Computed values

- tetragonal I$_{2}$K$_{2}$ORb$_{2}$ [#139], Ho-on-K substitution ($\mathrm{Ho_{K}}$), optimal growth conditions for forming the defect: r2SCAN+rVV10 with HSE06 band edges (remark: further charges may be stable) energy of defect formation with the Fermi level at the gap centre 3.60 eV